Calculated properties

Crystal & Space group & Functional & Shear modulus [GPa] & Young's modulus [GPa] & Poisson ratio & Density [g/cm³] & Hydrostatic bulk modulus [GPa] & Universal anisotropy index \\
\hline
Ni$_8$Ir$_2$Zn & C2/m, monoclinic & r²SCAN & 102 & 266 & 0.30 & 12.1 & 225 & 0.85 \\
ZnBeS$_2$ & P3m1, trigonal & r²SCAN & 46.4 & 118 & 0.27 & 3.38 & 84.9 & 0.26 \\